Calculated properties

With r2SCAN+rVV10, we obtain for the etch step (*Ge)(*GeH)2Ge• + CCl4(g) → (*Ge)(*GeH)2GeCl + CCl3(g) (the dangling bond taking Cl from CCl4) on Ge(110), with one H on each top Ge atom (1.36 nm² cell) a Ge-Cl distance at the transition state (a bond that the reaction forms) of 2.83 Å and a chlorine–carbon separation in the transition state for the bond that breaks of 1.88 Å.